[DFT (r2SCAN)] ordered AlSb0.5As0.5 (space group I-42d): CBM shift per unit temperature at 300 K excluding lattice expansion = -0.17 meV/K, zero-point renormalization of the conduction band minimum at fixed lattice parameters = -32 meV, conduction band edge shift at 300 K (fixed lattice) = -66 meV